r2SCAN meta-GGA gives Mg2SbSe (R-3m) an interband part of Im ε(ω) at a photon energy of 0.5 eV of 0.01, an interband part of Im ε(ω) at a photon energy of 0.75 eV of 0.08, an interband part of Im ε(ω) at a photon energy of 1 eV of 0.26, an interband part of Im ε(ω) at a photon energy of 1.25 eV of 5.6, an interband part of Im ε(ω) at a photon energy of 1.5 eV of 10 and an interband part of Im ε(ω) at a photon energy of 2 eV of 4.1.
r2SCAN meta-GGA predicts that Y8RhCu2 intermetallic (C2/m, No. 12) has a net magnetization of 0.1 μB/atom.